[PBEsol on r2SCAN+rVV10 geometries] TiO2/GeO2 superlattice (rutile phase, (100) stacking), fully relaxed P2/m cell, 5/1 cation-plane repeat, ideal rutile coordinate system (remark: this method missed its lab check): optical permittivity along a = 6.66, optical permittivity along b = 6.73, optical permittivity along c = 8.19
[PBEsol on r2SCAN+rVV10 geometries] perovskite SrTiO3 with 3 Sn for Ti in 8 formula units, one quasi-random cell, stress-free, space group P1, pseudocubic axes a ≤ b ≤ c (remark: this method missed its lab check): optical permittivity along a = 5.31, optical permittivity along b = 5.32, optical permittivity along c = 5.22
[LDA] oxygen-deficient Al-doped rutile TiO2 (2 Ti-site Al and 1 O vacancy in 8 f.u.), lowest arrangement found, (100) film clamped to the lattice of RuO2, space group Cm, the ideal rutile cell's axes (remark: the same calculation in PBEsol on the r2SCAN+rVV10 structure missed its lab check; functionals give different space groups): optical permittivity along a = 5.73, optical permittivity along b = 5.74, optical permittivity along c = 6.42
[GGA-PBEsol] oxygen-deficient Mg-doped rutile TiO2 (1 Ti-site Mg and 1 O vacancy in 8 f.u.), (101) film strained to lattice-match MoO2, minimum-energy configuration among those sampled, P1 space group, ideal rutile coordinate system (remark: the same calculation in PBEsol on the r2SCAN+rVV10 structure missed its lab check; for one orientation of the dopants): optical permittivity along a = 5.57, optical permittivity along b = 5.66, optical permittivity along c = 6.63
[LDA] perovskite-type CaTiO3 in which yttrium replaces 1 of the titanium atoms and fluorine replaces 1 of the oxygen atoms in 8 formula units, zero-stress geometry in P1, lowest-energy atomic arrangement found, axes chosen so that a_pc ≤ b_pc ≤ c_pc (remark: the same calculation in PBEsol on the r2SCAN+rVV10 structure missed its lab check): optical permittivity along a = 5.65, optical permittivity along b = 5.64, optical permittivity along c = 5.43
[GGA-PBEsol] rutile TiO2 with 1 Zr for Ti in 8 formula units, (110) film at -2% biaxial strain, space group Imm2, the ideal rutile cell's axes a ≤ b (remark: the same calculation in PBEsol on the r2SCAN+rVV10 structure missed its lab check; for one orientation of the dopants): optical permittivity along a = 6.80, optical permittivity along b = 6.80, optical permittivity along c = 8.10
[PBEsol on r2SCAN+rVV10 geometries] rock-salt MgO with 1 Be for Mg in 16 formula units, (001) film clamped to the lattice of NbN, space group Cm, pseudocubic axes a ≤ b (remark: this method missed its lab check): optical permittivity along a = 3.31, optical permittivity along b = 3.31, optical permittivity along c = 3.14
[PBEsol on r2SCAN+rVV10 geometries] perovskite SrTiO3 with 4 Ba for Sr in 8 formula units, one quasi-random cell, (001) film clamped to the lattice of SrVO3, space group P42mc, pseudocubic axes a ≤ b (remark: this method missed its lab check; for one orientation of the dopants): optical permittivity along a = 6.03, optical permittivity along b = 6.03, optical permittivity along c = 5.09
[PBEsol on r2SCAN+rVV10 geometries] rocksalt-structured MgO, (111) film clamped to the lattice of NbN, space group R-3m, pseudocubic axes a ≤ b ≤ c (remark: this method missed its lab check): optical permittivity along a = 3.29, optical permittivity along b = 3.29, optical permittivity along c = 3.29
[PBEsol on r2SCAN+rVV10 geometries] rutile TiO2 with 1 Sb for Ti and 1 N for O in 8 formula units, lowest arrangement found, stress-free, space group Imm2, the ideal rutile cell's axes a ≤ b (remark: this method missed its lab check): optical permittivity along a = 6.89, optical permittivity along b = 6.89, optical permittivity along c = 8.51
[PBEsol on r2SCAN+rVV10 geometries] B1 MgO with 6 substitutional Be on the Mg sublattice per 16-formula-unit supercell, single SQS, zero stress, space group P1, pseudocubic axes with a ≤ b ≤ c (remark: this method missed its lab check; the rock-salt cell is probably only metastable; the rock-salt cell is far from its ideal form): optical permittivity along a = 3.09, optical permittivity along b = 3.10, optical permittivity along c = 3.08
[GGA-PBEsol] Ba-alloyed SrTiO3 perovskite with 4 Ba on the Sr sublattice per 8 formula units, one quasi-random cell, (001) film at +1% biaxial strain, space group Ama2, pseudocubic axes a ≤ b (remark: the same calculation in PBEsol on the r2SCAN+rVV10 structure missed its lab check; for one orientation of the dopants): optical permittivity along a = 5.84, optical permittivity along b = 5.84, optical permittivity along c = 6.27
[PBEsol on r2SCAN+rVV10 geometries] rocksalt-structured MgO, fully strained (001)-oriented film on TiN, I4/mmm symmetry, pseudocubic axes a ≤ b (remark: this method missed its lab check; functionals give different space groups): optical permittivity along a = 3.18, optical permittivity along b = 3.18, optical permittivity along c = 3.15
[LDA] Ca3Sn2O7 in the Ruddlesden-Popper structure, unstressed polar Cmc2₁ phase, ideal Ruddlesden-Popper axes with a ≤ b (remark: the same calculation in PBEsol on the r2SCAN+rVV10 structure missed its lab check): optical permittivity along a = 4.11, optical permittivity along b = 4.11, optical permittivity along c = 4.02
[PBEsol on r2SCAN+rVV10 geometries] anatase TiO2:Si (1 Si_Ti per 8 f.u.), (101) film at +2% biaxial strain, space group Cm, the ideal anatase cell's axes (remark: this method missed its lab check): optical permittivity along a = 6.51, optical permittivity along b = 6.30, optical permittivity along c = 6.06
[PBEsol on r2SCAN+rVV10 geometries] titanium-deficient F-doped rutile TiO2 (4 O-site F and 1 Ti vacancy in 8 f.u.), zero-stress geometry in C2/m, lowest-energy atomic arrangement found, directions of the perfect rutile cell, taking a ≤ b (remark: this method missed its lab check): optical permittivity along a = 5.85, optical permittivity along b = 5.85, optical permittivity along c = 6.38